Calculations on a tantalum substitutional on hafnium neighboring a lanthanum substitutional on hafnium in ordered Hf0.5Zr0.5O2 in No. 7 (polar orthorhombic phase, Hf and Zr in alternate (001) planes, charge -1, spin 1/2, about C1 symmetry, nucleus: Zr with 7 O at 2.04 to 2.26 Å, 3.45 Å from the atom with the most spin) with PBEsol on HSE06 geometries (remark: hardly checked against measurements for such a metal; the isotropic part lacks core polarization) yield an axial hyperfine parameter b of ⁹¹Zr (defined by A∥ = a + 2b) of -0.72 MHz. With PBEsol on HSE06 geometries, we obtain for fluorine in an interstitial position neighboring a fluorine substitutional on oxygen in baddeleyite (zirconia) (charge -1, spin 1/2, on the O site with 3 Zr at a mean 2.09 Å, about C1 symmetry, nucleus: Zr with 7 O at 2.05 to 2.21 Å, 4.08 Å from the atom with the most spin) (remark: hardly checked against measurements for such a metal; the orbital term is left out, and may be large; the isotropic part lacks core polarization) an axial hyperfine parameter b of ⁹¹Zr (defined by A∥ = a + 2b) of 0.73 MHz.